Calculated properties

Mg2Au [Pnma], (001) surface | r2SCAN | work function: 3.70 eV
inverse perovskite Ba3PbO(211) surface | r2SCAN+rVV10 | work function: 2.18 eV
B2 RuGa(210) surface | r2SCAN | work function: 4.42 eV
ScPd(211) surface [Pm-3m] | PBE | work function: 3.37 eV
LuRu(111) surface [Pm-3m] | r2SCAN+rVV10 | work function: 3.81 eV
La2Co(001) surface [Pnnm], ISPIN = 1 | PBE | work function: 2.78 eV
TbFe2Si2(001) surface [I4/mmm], alternate slab termination, spin-restricted | r2SCAN | work function: 2.21 eV
Pt5AgP(112) surface [P4/mmm] | r2SCAN | work function: 5.35 eV
CsSrY2Te4 [R-3m], (0001) surface | PBE | work function: 1.58 eV
HfBe(010) surface [Cmcm] | r2SCAN | work function: 3.39 eV
ZrAu2(110) surface [I4/mmm] | r2SCAN | work function: 4.39 eV
Ba2PdH(001) surface [I41/amd] | r2SCAN | work function: 2.10 eV
thorium diarsenide(111) surface [P4/nmm] | r2SCAN | work function: 3.86 eV
V5Pt(01-12) surface [P-3m1] | PBE | work function: 4.68 eV
CsW2As2(001) surface [I4/mmm] | r2SCAN | work function: 1.15 eV
Ti5SbTe2(101) surface [I4/mcm] | r2SCAN | work function: 3.84 eV
LiPtAl2(110) surface [Fm-3m] | r2SCAN+rVV10 | work function: 3.77 eV
ThTa9(001) surface [P4/nmm] | r2SCAN | work function: 3.13 eV
KPt2P2 [C2/m], (11-1) surface | r2SCAN | work function: 4.33 eV
Sr2PtAu(111) surface [Fm-3m] | r2SCAN | work function: 2.77 eV
Pt3In3Ga4 [Im-3m], (110) surface | r2SCAN+rVV10 | work function: 4.19 eV
ErPt2Si2 [I4/mmm], (101) surface | r2SCAN | work function: 3.89 eV
Li2Hf4Tc3(001) surface [I4/mmm] | r2SCAN+rVV10 | work function: 3.01 eV
B2 ruthenium aluminide(110) surface | r2SCAN | work function: 4.78 eV